| Compound | System | Functional | Maximum bond angle θ(Cl-Sn-O) [deg] |
|---|---|---|---|
| gaseous SnCl3(OH)⁻ | doublet, anion of: trichloro(hydroxo)tin | ωB97X-D3(BJ) | 102 |